At the PBEsol level, B diffusing interstitially in zincblende aluminium arsenide (F-43m, #216) (path: the lowest for long-range travel, charge -1) (remark: a rival form or path lies close; not checked against measurements) shows a minimum eigenvalue of ΔPij = Pij(saddle) − ⟨Pij(ground state)⟩, averaged over orientations, P being the elastic dipole tensor (positive for expansion) of -14.4 eV, a middle principal value of the elastic dipole difference between the transition state and the orientational average of the ground state, positive for expansion of -4.2 eV and a largest principal value of the saddle-point elastic dipole tensor relative to the orientationally averaged ground-state dipole tensor (positive for lattice expansion) of 9.5 eV.
At the PBEsol level, N migration by the interstitial mechanism in zinc-blende InP (F-43m) (path: the lowest for long-range travel, charge +1) (remark: a change of spin could lower the barrier; a rival form or path lies close; the same calculation in r2SCAN missed its lab check) shows a minimum eigenvalue of ΔPij = Pij(saddle) − ⟨Pij(ground state)⟩, averaged over orientations, P being the elastic dipole tensor (positive for expansion) of -4.4 eV, a middle principal value of the elastic dipole difference between the transition state and the orientational average of the ground state, positive for expansion of -2.6 eV and a largest principal value of the saddle-point elastic dipole tensor relative to the orientationally averaged ground-state dipole tensor (positive for lattice expansion) of 4.5 eV.
At the r2SCAN level, Pd migration by the interstitial mechanism in hexagonal La2O3 (P-3m1) (path: the lowest for long-range travel within one plane, charge +2) (remark: a rival form or path lies close; not checked against measurements) shows a minimum eigenvalue of ΔPij = Pij(saddle) − ⟨Pij(ground state)⟩, averaged over orientations, P being the elastic dipole tensor (positive for expansion) of -1.5 eV, a middle principal value of the elastic dipole difference between the transition state and the orientational average of the ground state, positive for expansion of 0.3 eV and a largest principal value of the saddle-point elastic dipole tensor relative to the orientationally averaged ground-state dipole tensor (positive for lattice expansion) of 12.0 eV.
According to HSE06, V_Sn-mediated Ta_Sn diffusion in tetragonal rutile stannic oxide (path: the lowest for long-range travel along one line, charge -3) (remark: not checked against measurements) has a minimum eigenvalue of ΔPij = Pij(saddle) − ⟨Pij(ground state)⟩, averaged over orientations, P being the elastic dipole tensor (positive for expansion) of -9.6 eV, a middle principal value of the elastic dipole difference between the transition state and the orientational average of the ground state, positive for expansion of -2.4 eV and a largest principal value of the saddle-point elastic dipole tensor relative to the orientationally averaged ground-state dipole tensor (positive for lattice expansion) of 20.0 eV.